Computed values

| Compound | Space group | Functional | Result |
|---|---|---|---|
| C20H12Cl4N2O2 | P-1 | r2SCAN+rVV10 | gap slope with pressure -113 meV/GPa; calculated gap slope with log volume 1.39 eV; calculated least direct gap slope with log volume 1.37 eV; hydrostatic bulk modulus 12.3 GPa |
| C₈H₂₀N₂O₄ | P-1 | r2SCAN+rVV10 | gap slope with pressure -29.9 meV/GPa; calculated gap slope with log volume 0.41 eV; calculated least direct gap slope with log volume 0.39 eV; hydrostatic bulk modulus 13.6 GPa |
| FeTh₂S₅ | C2/c | DFT (r2SCAN) | gap slope with pressure -4.5 meV/GPa; calculated gap slope with log volume 0.40 eV; calculated least direct gap slope with log volume 0.34 eV; log moment slope with log volume 0.12; hydrostatic bulk modulus 87.5 GPa |
| NbVO₄ | Cmm2 | r2SCAN+U | gap slope with pressure -38.2 meV/GPa; calculated gap slope with log volume 7.55 eV; log moment slope with log volume 0.24; hydrostatic bulk modulus 198 GPa |